Simulation summary

crystal & symmetry & case & functional & remark & zero phonon line (hole capture at charge +2) [eV] & relaxation energy (hole capture at charge +2) [eV] & mean phonon energy (hole capture at charge +2) [meV] & lower bound on the Huang Rhys factor (hole capture at charge +2) & classical barrier to nonradiative capture (hole capture at charge +2) [eV] & emission peak if radiative (hole capture at charge +2) [eV] \\
\hline
Al7BN8 & Cm & interstitial Ta, an ordered alloy & DD-RSH-CAM & a lower state may be missing; the guest may have taken a host atom's site; this method missed its lab check on levels & 3.09 & 0.73 & 90 & 8.1 & 1.93 & 2.36 \\